Relaxed structures from a DFT study of Al on Sn's site next to Al on Sn's site in SnO2 (P42/mnm)

They can include metastable forms and reference structures, such as a clean host or a free molecule. Learned potentials proposed many of the starting structures, and made any amorphous part.

A periodic cell (Al2O80Sn38, charge -2), relaxed in r2SCAN:
120
Lattice="9.5192 -4.7596 -6.4013 -4.7596 -9.5192 6.4013 -9.5192 4.7596 -6.4013" pbc="T T T"
O 0.864 -0.884 -11.305
O -3.245 1.475 -9.71
O 1.434 -3.296 -9.611
O -1.471 -1.456 -9.597
O -3.835 -5.706 -7.991
O -0.943 -3.845 -8
O 3.828 -3.805 -7.996
Sn -2.406 -2.381 -8.003
Sn 2.35 -2.356 -8.008
O -3.842 -0.897 -7.998
O 0.893 -0.912 -8.043
O -5.688 0.971 -8.017
O -3.353 -8.128 -6.397
O -1.448 -6.258 -6.405
O 3.327 -6.196 -6.409
Sn -4.796 -4.811 -6.388
Sn -0.019 -4.772 -6.401
Sn 4.799 -4.697 -6.39
O -3.331 -3.316 -6.409
O 1.423 -3.292 -6.406
O -1.474 -1.471 -6.394
O -6.219 -1.426 -6.402
Sn -0.007 -0.016 -6.409
Sn -4.775 0.054 -6.404
O -8.045 1.426 -6.4
O -3.284 1.469 -6.421
O 6.228 -3.252 -6.294
O -5.71 -8.572 -4.91
O -0.905 -8.612 -4.799
O 3.845 -8.611 -4.802
Al -7.073 -7.197 -4.816
Sn -2.415 -7.197 -4.826
Sn 2.417 -7.118 -4.8
Sn 7.166 -7.094 -4.827
O -3.788 -5.663 -4.802
O 0.935 -5.675 -4.802
O 5.652 -5.701 -4.8
O -0.949 -3.852 -4.802
O -5.645 -3.799 -4.794
O 3.79 -3.846 -4.799
Sn -7.123 -2.377 -4.799
Sn -2.424 -2.396 -4.794
Sn 2.358 -2.376 -4.797
O -8.605 -0.939 -4.795
O -3.852 -0.903 -4.805
O 0.906 -0.925 -4.781
O -5.697 0.969 -4.793
Sn -7.2 2.443 -4.812
Sn -4.82 -9.472 -3.31
O -6.208 -6.268 -3.311
O -1.471 -10.956 -3.206
Sn 0.024 -9.53 -3.19
Sn 4.777 -9.536 -3.197
O -3.296 -8.083 -3.199
O 1.477 -8.057 -3.207
O 6.222 -8.065 -3.218
O -1.447 -6.254 -3.215
O 3.325 -6.194 -3.193
Sn -9.461 -4.813 -3.229
Sn -4.777 -4.805 -3.209
Sn -0.017 -4.771 -3.201
Sn 4.798 -4.696 -3.209
O -8.041 -3.301 -3.196
O -3.316 -3.304 -3.17
O 1.422 -3.29 -3.191
O -10.984 -1.482 -3.18
O -1.468 -1.463 -3.209
O -6.213 -1.432 -3.197
Sn -9.537 -0.011 -3.198
Sn -4.762 0.04 -3.199
O -3.273 1.456 -3.174
Sn -0.01 -0.012 -3.121
Sn -7.113 -7.146 -1.681
O 0.959 -10.471 -1.608
O -5.679 -8.605 -1.618
O -0.884 -8.62 -1.574
O 3.844 -8.603 -1.6
Sn -2.358 -7.174 -1.603
Sn 2.4 -7.133 -1.603
O -8.562 -5.69 -1.6
O -3.825 -5.71 -1.604
O 0.918 -5.696 -1.603
O -10.414 -3.864 -1.619
O -5.685 -3.858 -1.602
O -0.932 -3.847 -1.597
Sn -11.928 -2.453 -1.574
Sn -7.119 -2.372 -1.596
Sn -2.356 -2.339 -1.576
Sn 2.328 -2.326 -1.59
O -8.591 -0.92 -1.599
O -3.836 -0.892 -1.597
Sn 2.436 -11.946 -1.509
O 0.878 -0.895 -1.492
Al 4.712 -14.245 0.03
O -1.469 -10.975 0.002
Sn 0.077 -9.593 0.028
O -3.293 -8.084 0.002
O 1.486 -8.069 0
O -10.949 -6.224 0.002
O -6.196 -6.232 -0.02
O -1.451 -6.229 0.001
Sn -9.499 -4.766 -0.004
Sn -4.74 -4.775 -0.004
Sn 0.001 -4.763 0.001
O -8.046 -3.294 0.007
O -3.295 -3.302 -0.001
O -1.419 -1.404 0
O 3.268 -10.987 0.109
O 0.996 -10.51 1.612
O -5.672 -8.612 1.619
O -0.886 -8.616 1.595
Sn -2.358 -7.172 1.606
Sn -7.112 -7.148 1.606
O -8.567 -5.685 1.604
O -3.82 -5.705 1.599
O -0.93 -3.845 1.599
O -1.473 -10.967 3.201
O -3.301 -8.089 3.197
O -6.188 -6.242 3.23
O -5.65 -8.635 4.911

A periodic cell (Al2O80Sn38, net moment 2 μB), relaxed in HSEsol:
120
Lattice="9.4363 -4.7181 -6.3447 -4.7181 -9.4363 6.3447 -9.4363 4.7181 -6.3447" pbc="T T T"
O 0.834 -0.866 -11.236
Sn 0.019 -0.04 -9.554
O -3.227 1.464 -9.646
O 1.414 -3.24 -9.53
O -1.469 -1.433 -9.545
O -3.825 -5.667 -7.914
O -0.923 -3.791 -7.935
O 3.816 -3.787 -7.931
Sn -2.378 -2.353 -7.916
Sn 2.359 -2.353 -7.933
O -3.796 -0.889 -7.936
O 0.905 -0.923 -7.938
O -5.626 0.952 -7.944
O -1.435 -6.178 -6.355
O 3.304 -6.149 -6.351
O -3.301 -3.288 -6.354
O -3.256 1.442 -6.37
O -3.311 -8.021 -6.327
Sn -4.76 -4.764 -6.329
Sn -0.003 -4.718 -6.348
Sn 4.736 -4.663 -6.328
O 1.433 -3.266 -6.348
O -6.167 -1.417 -6.346
O -1.452 -1.449 -6.341
Sn -4.729 0.036 -6.347
Sn -0.012 -0.001 -6.337
O -7.985 1.425 -6.345
O 6.185 -3.246 -6.213
O -5.669 -8.453 -4.885
O -0.896 -8.528 -4.757
O 3.821 -8.528 -4.76
Sn -2.349 -7.093 -4.773
Sn 2.387 -7.058 -4.757
Al -7.182 -6.976 -4.764
O 5.646 -5.652 -4.774
O -3.774 -5.634 -4.762
O 0.922 -5.626 -4.76
O -5.619 -3.779 -4.757
O -0.932 -3.812 -4.761
O 3.763 -3.817 -4.751
Sn -7.066 -2.352 -4.756
Sn -2.391 -2.376 -4.772
Sn 2.343 -2.347 -4.754
O -3.807 -0.903 -4.763
Sn -7.113 2.402 -4.775
Sn 7.017 -7.127 -4.717
O -8.53 -0.912 -4.748
O 0.894 -0.913 -4.735
O -5.634 0.952 -4.748
O -6.187 -6.222 -3.297
O -1.476 -10.849 -3.183
Sn 4.698 -9.475 -3.159
Sn 0.026 -9.447 -3.163
O -3.296 -8.005 -3.199
O 1.463 -7.988 -3.177
O -1.443 -6.174 -3.17
O 3.307 -6.15 -3.169
Sn -4.766 -4.781 -3.193
Sn -9.411 -4.736 -3.185
Sn -0.005 -4.716 -3.177
Sn 4.753 -4.666 -3.181
O -7.98 -3.264 -3.169
O -3.311 -3.303 -3.192
O 1.416 -3.253 -3.162
O -1.463 -1.465 -3.171
O -10.895 -1.437 -3.167
O -6.145 -1.428 -3.165
Sn -9.446 0.005 -3.17
Sn -4.705 0.021 -3.173
O 6.147 -8.022 -3.14
Sn -0.018 -0.013 -3.109
O -3.239 1.426 -3.13
Sn -7.067 -7.101 -1.668
O 0.934 -10.381 -1.581
O -5.625 -8.549 -1.625
O -0.903 -8.535 -1.579
O 3.791 -8.543 -1.579
Sn -2.356 -7.101 -1.591
Sn 2.376 -7.071 -1.59
O -3.805 -5.652 -1.597
O -8.5 -5.64 -1.595
O 0.911 -5.634 -1.597
O -10.339 -3.811 -1.589
O -5.629 -3.82 -1.591
O -0.916 -3.777 -1.568
Sn -11.809 -2.389 -1.575
Sn -7.062 -2.351 -1.583
Sn -2.405 -2.402 -1.639
Sn 2.337 -2.329 -1.579
O -8.511 -0.9 -1.59
O -3.755 -0.889 -1.553
Sn 2.403 -11.845 -1.486
O 0.884 -0.899 -1.486
Al -13.996 -4.64 -0.07
O -1.448 -10.88 0.003
Sn 0.039 -9.466 0.012
O -3.28 -8.001 -0.002
O 1.45 -7.978 -0.001
O -10.867 -6.158 0.002
O -6.154 -6.198 -0.025
O -1.451 -6.161 -0.002
Sn -9.412 -4.723 -0.003
Sn -4.729 -4.749 -0.007
Sn 0.01 -4.738 -0.003
O -7.972 -3.268 0.004
O -3.252 -3.265 -0.009
O -1.369 -1.317 0.016
O 3.227 -10.902 0.128
O 0.941 -10.378 1.594
O -5.635 -8.538 1.612
O -0.901 -8.524 1.583
Sn -7.072 -7.097 1.593
Sn -2.354 -7.097 1.591
O -8.502 -5.643 1.591
O -3.792 -5.635 1.585
O -0.915 -3.766 1.561
O -1.461 -10.865 3.175
O -3.281 -8.008 3.179
O -6.152 -6.209 3.208
O -5.591 -8.578 4.886

A periodic cell (Al2O80Sn38, charge -1, net moment 1 μB), relaxed in HSEsol:
120
Lattice="9.4363 -4.7181 -6.3447 -4.7181 -9.4363 6.3447 -9.4363 4.7181 -6.3447" pbc="T T T"
O 0.853 -0.87 -11.207
Sn 0.024 -0.04 -9.552
O -3.221 1.473 -9.644
O 1.415 -3.255 -9.526
O -1.457 -1.42 -9.531
O -3.821 -5.658 -7.917
O -0.931 -3.801 -7.932
O 3.811 -3.781 -7.926
Sn -2.385 -2.358 -7.931
Sn 2.354 -2.362 -7.93
O -3.798 -0.885 -7.936
O 0.909 -0.925 -7.934
O -5.625 0.955 -7.948
O -1.451 -6.201 -6.356
O 3.297 -6.144 -6.351
O -3.302 -3.285 -6.353
O -3.25 1.454 -6.373
O -3.361 -8.059 -6.322
Sn -4.758 -4.759 -6.33
Sn -0.02 -4.729 -6.347
Sn 4.756 -4.666 -6.329
O 1.421 -3.273 -6.347
O -1.459 -1.455 -6.341
O -6.166 -1.412 -6.348
Sn -4.725 0.045 -6.349
Sn -0.016 -0.007 -6.338
O -7.978 1.42 -6.344
O 6.178 -3.221 -6.22
O -5.684 -8.475 -4.885
O -0.905 -8.54 -4.757
O 3.808 -8.531 -4.761
Sn -2.38 -7.123 -4.785
Sn 2.387 -7.055 -4.759
Sn 7.097 -7.053 -4.786
Al -7.17 -6.974 -4.767
O 5.619 -5.65 -4.759
O -3.767 -5.622 -4.761
O 0.913 -5.632 -4.761
O -5.607 -3.765 -4.754
O -0.941 -3.82 -4.762
O 3.764 -3.811 -4.757
Sn -2.399 -2.379 -4.754
Sn 2.339 -2.356 -4.756
Sn -7.067 -2.349 -4.758
O -8.532 -0.924 -4.753
O -3.811 -0.898 -4.765
O -5.636 0.955 -4.751
Sn -7.12 2.404 -4.771
O 0.898 -0.915 -4.742
O -6.171 -6.206 -3.301
O -1.47 -10.856 -3.177
Sn 0.025 -9.449 -3.164
Sn 4.724 -9.448 -3.168
O -3.302 -8.006 -3.189
O 1.459 -7.988 -3.178
O 6.172 -7.993 -3.186
O -1.448 -6.195 -3.184
O 3.294 -6.141 -3.168
Sn -4.738 -4.753 -3.185
Sn -9.413 -4.736 -3.186
Sn -0.018 -4.727 -3.174
Sn 4.754 -4.663 -3.186
O -7.984 -3.263 -3.169
O 1.417 -3.266 -3.166
O -6.158 -1.42 -3.169
O -1.451 -1.45 -3.183
Sn -9.456 -0.012 -3.169
Sn -4.709 0.028 -3.172
O -3.287 -3.272 -3.143
O -10.9 -1.463 -3.149
Sn -0.014 -0.008 -3.114
O -3.242 1.442 -3.142
Sn -7.051 -7.086 -1.672
O 0.941 -10.378 -1.584
O -5.62 -8.542 -1.622
O -0.902 -8.538 -1.578
O 3.805 -8.527 -1.583
Sn -2.354 -7.098 -1.59
Sn 2.375 -7.067 -1.591
O -3.808 -5.66 -1.596
O -8.497 -5.637 -1.597
O 0.906 -5.643 -1.592
O -10.35 -3.824 -1.588
O -5.642 -3.823 -1.592
O -0.919 -3.801 -1.581
Sn -11.845 -2.423 -1.561
Sn -7.061 -2.349 -1.583
Sn -2.332 -2.314 -1.565
Sn 2.33 -2.328 -1.583
O -8.519 -0.908 -1.585
O -3.789 -0.88 -1.576
Sn 2.415 -11.845 -1.494
O 0.889 -0.904 -1.508
Al 0.033 -0.049 -0.068
O -1.451 -10.881 0.003
Sn 0.042 -9.474 0.011
O -3.275 -8.007 -0.002
O 1.461 -7.99 -0.002
O -10.861 -6.168 0.001
O -6.146 -6.181 -0.028
O -1.448 -6.167 -0.003
Sn -9.416 -4.727 -0.004
Sn -4.71 -4.728 -0.008
Sn 0 -4.723 -0.002
O -7.981 -3.265 0.004
O -3.262 -3.269 -0.009
O -1.398 -1.365 0.018
O 3.231 -10.893 0.125
O 0.947 -10.375 1.596
O -5.63 -8.53 1.603
O -0.898 -8.527 1.579
Sn -7.057 -7.081 1.59
Sn -2.35 -7.093 1.591
O -8.5 -5.638 1.588
O -3.796 -5.644 1.583
O -0.92 -3.807 1.583
O -1.459 -10.87 3.17
O -3.28 -8.015 3.167
O -6.142 -6.187 3.205
O -5.593 -8.57 4.857

A periodic cell (Al2O80Sn38, charge -2), relaxed in HSEsol:
120
Lattice="9.4363 -4.7181 -6.3447 -4.7181 -9.4363 6.3447 -9.4363 4.7181 -6.3447" pbc="T T T"
O 0.858 -0.878 -11.2
O -3.22 1.462 -9.618
O 1.422 -3.268 -9.526
O -1.458 -1.443 -9.511
O 0.885 -0.903 -7.972
O -3.801 -5.655 -7.921
O -0.934 -3.812 -7.929
O 3.793 -3.773 -7.925
Sn -2.385 -2.36 -7.932
Sn 2.329 -2.336 -7.937
O -3.81 -0.89 -7.927
O -5.639 0.961 -7.945
O 3.298 -6.142 -6.352
O -3.301 -3.287 -6.352
Sn -0.007 -0.016 -6.352
O -3.256 1.457 -6.364
O -3.322 -8.055 -6.341
O -1.435 -6.204 -6.349
Sn -4.753 -4.769 -6.332
Sn -0.019 -4.731 -6.345
Sn 4.757 -4.657 -6.333
O 1.41 -3.263 -6.349
O -1.461 -1.458 -6.338
O -6.166 -1.413 -6.345
Sn -4.734 0.054 -6.347
O -7.975 1.413 -6.343
O 6.171 -3.225 -6.244
O -5.66 -8.497 -4.862
O -0.897 -8.537 -4.756
O 3.812 -8.535 -4.759
Al -7.015 -7.131 -4.773
Sn -2.394 -7.134 -4.783
Sn 2.396 -7.056 -4.758
Sn 7.104 -7.032 -4.784
O 5.603 -5.651 -4.757
O -3.755 -5.614 -4.759
O 0.927 -5.625 -4.76
O -5.596 -3.766 -4.752
O -0.941 -3.818 -4.76
O 3.756 -3.813 -4.756
Sn -7.061 -2.357 -4.757
Sn -2.403 -2.375 -4.752
Sn 2.338 -2.356 -4.755
O -8.53 -0.931 -4.753
O -3.82 -0.895 -4.763
O -5.648 0.96 -4.75
Sn -7.136 2.421 -4.769
O 0.898 -0.917 -4.739
Sn -4.778 -9.389 -3.279
O -6.154 -6.21 -3.275
O -1.457 -10.862 -3.177
Sn 4.736 -9.453 -3.169
Sn 0.024 -9.447 -3.162
O -3.267 -8.012 -3.169
O 1.464 -7.986 -3.179
O 6.169 -7.995 -3.19
O -1.434 -6.2 -3.187
O 3.296 -6.14 -3.165
Sn -9.379 -4.772 -3.199
Sn -4.735 -4.763 -3.18
Sn -0.017 -4.73 -3.173
Sn 4.755 -4.656 -3.18
O -7.971 -3.273 -3.168
O 1.41 -3.262 -3.163
O -10.888 -1.469 -3.152
O -1.455 -1.45 -3.182
O -6.16 -1.42 -3.169
Sn -9.453 -0.011 -3.17
Sn -4.721 0.039 -3.171
O -3.287 -3.275 -3.142
Sn -0.01 -0.012 -3.095
O -3.246 1.444 -3.147
Sn -7.052 -7.083 -1.664
O 0.95 -10.379 -1.595
O -5.63 -8.53 -1.602
O -0.877 -8.546 -1.56
O 3.812 -8.527 -1.586
Sn -2.337 -7.111 -1.589
Sn 2.379 -7.071 -1.589
O -3.79 -5.66 -1.589
O -8.488 -5.639 -1.585
O 0.91 -5.646 -1.589
O -10.324 -3.831 -1.605
O -5.634 -3.823 -1.587
O -0.924 -3.814 -1.583
Sn -11.824 -2.432 -1.561
Sn -7.057 -2.352 -1.582
Sn -2.336 -2.319 -1.563
Sn 2.309 -2.307 -1.576
O -8.516 -0.912 -1.585
O -3.803 -0.885 -1.584
Sn 2.414 -11.841 -1.497
O 0.873 -0.889 -1.484
Al 4.671 -14.121 0.029
O -1.456 -10.88 0.001
Sn 0.077 -9.51 0.027
O -3.264 -8.014 0.002
O 1.474 -7.999 -0.001
O -10.854 -6.171 0.002
O -6.142 -6.177 -0.019
O -1.438 -6.175 0.002
Sn -9.417 -4.724 -0.004
Sn -4.698 -4.733 -0.004
Sn 0.001 -4.722 0.001
O -7.976 -3.265 0.007
O -3.266 -3.273 -0.001
O -1.409 -1.394 0
O 3.24 -10.888 0.102
O 0.986 -10.417 1.598
O -5.622 -8.537 1.604
O -0.877 -8.541 1.58
Sn -7.05 -7.085 1.592
Sn -2.337 -7.11 1.592
O -3.787 -5.655 1.585
O -8.493 -5.635 1.59
O -0.921 -3.811 1.585
O -1.459 -10.873 3.173
O -3.272 -8.018 3.168
O -6.135 -6.187 3.201
O -5.602 -8.558 4.861

A periodic cell (Al2O192Sn94, net moment 2 μB), relaxed in r2SCAN:
288
Lattice="9.5192 9.5192 9.602 9.5192 -9.5192 -9.602 -9.5192 9.5192 -9.602" pbc="T T T"
O -0.911 0.939 -17.596
Sn 0.005 -0.004 -16.004
O 1.471 1.432 -16.002
O 0.868 3.888 -14.516
O 3.841 -3.833 -14.402
Sn 2.382 -2.381 -14.403
O -0.913 0.93 -14.408
O 3.82 0.94 -14.396
Sn -2.348 2.408 -14.428
Sn 2.338 2.42 -14.417
Sn 0.019 4.74 -12.855
O 6.221 -3.306 -12.789
O 3.302 -1.455 -12.801
Sn -0.001 0.003 -12.805
Sn 4.755 0.003 -12.804
O 1.439 1.476 -12.812
O 6.216 1.455 -12.801
O -1.459 3.331 -12.821
O 3.28 3.321 -12.812
Sn -4.719 4.798 -12.821
Sn 4.756 4.76 -12.805
O 1.429 6.215 -12.822
O 6.211 6.217 -12.802
Sn -2.367 7.125 -11.298
O 3.844 -3.831 -11.195
Sn 2.382 -2.379 -11.2
Sn 7.147 -2.388 -11.167
O 0.924 -0.92 -11.205
O 5.686 -0.93 -11.196
O -0.921 0.933 -11.206
O 3.84 0.921 -11.196
Sn -2.384 2.383 -11.21
Sn 2.383 2.376 -11.206
Sn 7.138 2.377 -11.2
O -3.823 3.849 -11.216
O 0.926 3.83 -11.223
O 5.677 3.833 -11.205
O -5.664 5.7 -11.215
O -0.91 5.67 -11.248
O 3.827 5.681 -11.206
Sn -7.138 7.14 -11.206
Sn 2.375 7.142 -11.211
Sn 7.137 7.141 -11.202
Sn 9.516 -9.514 -9.599
O 8.069 -6.21 -9.601
Sn 4.769 -4.755 -9.59
O 6.244 -3.319 -9.554
O 3.302 -1.455 -9.599
O 8.075 -1.483 -9.554
Sn -0.001 0.003 -9.604
Sn 4.774 -0.015 -9.587
Sn 9.513 -0.01 -9.59
O 1.461 1.452 -9.603
O 6.215 1.455 -9.599
O -1.458 3.301 -9.609
O 3.305 3.3 -9.603
O 8.06 3.304 -9.6
Sn -4.752 4.767 -9.613
Sn -0.001 4.759 -9.621
Sn 4.756 4.76 -9.604
O -3.288 6.213 -9.645
O 1.459 6.215 -9.609
O 6.213 6.215 -9.603
O -1.456 8.049 -9.645
O -6.218 8.065 -9.605
O 3.303 8.071 -9.608
O 8.058 8.069 -9.601
Sn 9.519 -4.761 -9.536
Sn 7.183 -7.088 -7.974
O 5.7 -5.661 -7.983
O 3.845 -3.823 -7.994
Sn 2.38 -2.378 -7.999
O 5.708 -0.951 -7.993
O 10.416 -0.944 -7.983
O 3.851 0.91 -7.986
O 8.584 0.916 -7.993
Sn 2.389 2.37 -8.001
Sn 7.137 2.378 -7.999
O -3.838 3.836 -8.007
O 0.925 3.832 -8.01
O 5.68 3.836 -8.003
O 10.439 3.835 -8.002
O -5.677 5.688 -8.007
O -0.921 5.681 -8.013
O 3.836 5.687 -8.003
O 8.598 5.689 -8.003
Sn -7.138 7.138 -8.004
Sn -2.381 7.14 -8.032
Sn 2.382 7.145 -8.005
Sn 7.138 7.14 -8.002
O -3.842 8.598 -8.004
O 0.92 8.594 -8.007
O 5.682 8.595 -8
O 10.436 8.586 -8.005
O -0.927 10.437 -8.007
O 3.84 10.448 -7.999
O -5.693 10.454 -8.012
O 10.42 -5.665 -7.908
O 8.642 -3.88 -7.89
Sn 7.188 -2.429 -7.898
Al 9.55 -4.79 -6.452
O 8.124 -6.123 -6.381
Sn 4.792 -4.716 -6.385
O 10.884 -3.367 -6.381
O 3.3 -1.46 -6.397
Sn -0.002 0.001 -6.402
Sn 4.799 -0.04 -6.386
Sn 9.475 -0.033 -6.385
O 10.956 1.441 -6.408
O 1.455 1.455 -6.401
O 6.221 1.456 -6.397
O -1.46 3.301 -6.403
O 3.302 3.306 -6.401
O 8.054 3.318 -6.404
Sn 0.002 4.756 -6.402
Sn 4.757 4.761 -6.402
Sn 9.519 4.761 -6.402
O -3.299 6.213 -6.412
O 1.459 6.216 -6.403
O 6.216 6.215 -6.401
O 10.979 6.212 -6.402
O -6.222 8.067 -6.402
O -1.456 8.06 -6.412
O 3.306 8.072 -6.401
O 8.062 8.065 -6.402
Sn -4.778 9.537 -6.403
Sn 0.002 9.52 -6.404
Sn 4.771 9.532 -6.402
O -3.306 10.978 -6.402
O 1.461 10.981 -6.396
O 6.247 10.985 -6.408
O 6.232 -3.258 -6.268
O 8.014 -1.471 -6.268
O 8.546 -3.787 -4.936
O 13.35 -3.845 -4.806
Sn 11.869 -2.413 -4.826
Al 7.057 -2.299 -4.81
O 5.72 -0.964 -4.793
O 10.466 -0.913 -4.806
O 3.847 0.914 -4.806
O 13.345 0.913 -4.804
O 8.613 0.961 -4.798
Sn 2.387 2.372 -4.8
Sn 7.14 2.386 -4.801
Sn 11.875 2.358 -4.801
O 0.924 3.832 -4.793
O 5.68 3.839 -4.801
O 10.436 3.833 -4.8
O -0.92 5.68 -4.793
O 3.837 5.688 -4.8
O 8.599 5.691 -4.8
Sn -2.38 7.139 -4.8
Sn 2.381 7.144 -4.799
Sn 7.139 7.141 -4.801
O -3.842 8.599 -4.805
O 0.921 8.594 -4.8
O 5.686 8.599 -4.804
O 10.437 8.585 -4.798
O -0.926 10.439 -4.8
O 3.848 10.454 -4.804
Sn -2.38 11.896 -4.801
Sn 2.401 11.922 -4.801
O 5.669 13.329 -4.807
O -3.829 13.357 -4.798
O 0.923 13.359 -4.8
O 6.268 -3.284 -3.338
O 8.041 -1.507 -3.338
O 3.297 -1.456 -3.205
O 12.816 -1.479 -3.216
Sn -0.002 0.001 -3.199
Sn 4.783 -0.025 -3.219
Sn 9.48 -0.042 -3.219
Sn 14.266 -0.011 -3.203
O 10.96 1.437 -3.194
O 1.455 1.455 -3.2
O 6.216 1.459 -3.205
O 15.727 1.45 -3.199
O -1.461 3.3 -3.194
O 3.301 3.306 -3.2
O 8.053 3.318 -3.197
O 12.814 3.299 -3.205
Sn 0.002 4.756 -3.179
Sn 4.758 4.76 -3.199
Sn 9.519 4.761 -3.2
Sn 14.277 4.757 -3.197
O 1.46 6.217 -3.194
O 6.216 6.216 -3.201
O 10.98 6.212 -3.198
O -1.456 8.059 -3.187
O 3.306 8.072 -3.199
O 8.058 8.069 -3.2
Sn 0.001 9.52 -3.197
Sn 4.769 9.531 -3.203
O 1.462 10.981 -3.205
O 6.24 10.978 -3.216
O -1.455 12.819 -3.198
O 3.32 12.84 -3.194
Sn -0.002 14.278 -3.2
O 1.443 15.741 -3.197
O 0.921 -0.922 -1.597
O 5.69 -0.934 -1.611
O 10.426 -0.94 -1.614
O 15.201 -0.921 -1.599
O 3.842 0.919 -1.613
O 8.579 0.906 -1.613
O 13.355 0.922 -1.6
Sn 2.381 2.378 -1.598
Sn 7.137 2.377 -1.603
Sn 11.891 2.372 -1.603
Sn 16.651 2.376 -1.593
O 0.922 3.834 -1.573
O 5.678 3.836 -1.597
O 10.44 3.835 -1.6
O 15.2 3.834 -1.594
O -0.917 5.677 -1.57
O 3.838 5.689 -1.599
O 8.597 5.689 -1.599
Sn 2.383 7.146 -1.592
Sn 7.136 7.141 -1.6
O 0.922 8.595 -1.594
O 5.677 8.593 -1.599
O -0.928 10.436 -1.593
O 3.839 10.444 -1.6
Sn 2.387 11.906 -1.604
O 0.921 13.354 -1.6
O -0.929 15.202 -1.599
Sn 4.759 -0.001 -0.008
Sn 9.511 -0.008 -0.01
Sn 14.288 0.012 0.003
O 1.45 1.462 0.004
O 6.215 1.456 -0.003
O 10.972 1.452 0.002
O 15.746 1.472 0.026
O 3.294 3.311 0.004
O 8.065 3.299 -0.004
O 12.824 3.306 -0.002
Sn 4.753 4.761 0.003
Sn 9.518 4.76 0
O 1.451 6.205 0.001
O 6.211 6.218 0.001
O 10.976 6.216 0.001
O 3.284 8.053 0.026
O 8.061 8.066 -0.001
Sn 4.746 9.509 0.003
O 1.455 10.97 -0.002
O 6.208 10.972 -0.006
O 3.304 12.827 0.002
Sn -0.001 14.279 0
O 1.461 15.73 -0.004
Sn 2.353 2.406 1.609
Sn 7.139 2.377 1.598
Sn 11.905 2.388 1.604
O 5.69 3.84 1.597
O 10.44 3.837 1.599
O 3.822 5.671 1.608
O 8.591 5.682 1.599
Sn 2.327 7.094 1.628
Sn 7.138 7.14 1.6
O 5.681 8.594 1.602
O 10.44 8.596 1.599
O 3.832 10.44 1.603
O 8.593 10.443 1.599
Sn 2.371 11.892 1.604
Sn 7.132 11.895 1.597
O 3.324 3.289 3.202
O 8.064 3.3 3.2
O 12.835 3.324 3.194
Sn 4.762 4.754 3.2
Sn 9.517 4.759 3.2
O 6.214 6.214 3.2
O 10.962 6.222 3.198
O 3.29 8.033 3.194
O 8.061 8.063 3.201
Sn 4.745 9.507 3.2
O 6.208 10.97 3.201
O 3.294 12.819 3.206
Sn 4.758 14.276 3.198
O 8.589 5.68 4.802
O 13.319 5.667 4.804
Sn 7.137 7.138 4.801
Sn 11.892 7.137 4.801
O 5.677 8.589 4.798
O 10.437 8.595 4.801
O 8.592 10.442 4.802
Sn 7.134 11.896 4.803
O 5.681 13.355 4.802
O 8.06 8.064 6.401
O 8.591 10.442 8.003
